Computed values

Within r²SCAN, Pt3Pd4Zr2 in C2/m, monoclinic is found to have a compression modulus of 201 GPa.

InMgYTe3 in Cmcm, orthorhombic was studied in r2SCAN+rVV10 shifted to the HSE06 gap, where its refractive index along the a axis at 589 nm equals 3.57, its n_b(589 nm) equals 3.48 and its refractive index n in the crystallographic c direction at λ = 589 nm equals 3.42.